First-principles data

We ran DFT-PBEsol on the band of the Si-O stretch of O bonded to Si and Zr (mixed with the Zr-O stretch of O bonded to Si and Zr; one mode per cell) at the reacting site after the step Zr-O-H* + HfCl4 → Zr-O-HfCl3* + HCl (earlier: ZrCl4 binds at O-H and loses Cl as HCl, then H2O replaces the grafted group's Cl with OH, releasing HCl (three times)) on α-cristobalite SiO2(101) with 4.9 single silanols per nm² (1.6 nm² cell) (remark: the product may have lower forms) and found that its mean length of the stretching bonds is 1.628 Å.
We ran rev-vdW-DF2 on the band of the antisymmetric Si-N stretch of N bonded to Hf and three Si (the higher in wavenumber of 2 such; 2 modes per cell) at the reacting site after the step N-H* + HfCl4 → N-HfCl3* + HCl on a-Si₃N₄ surface (4.3 NH₂ nm⁻², 4.3 NH nm⁻²) (simulation cell of 1.2 nm²) (remark: one small patch, and a learned potential made the glass; the product may have lower forms) and found that its mean length of the stretching bonds is 1.785 Å.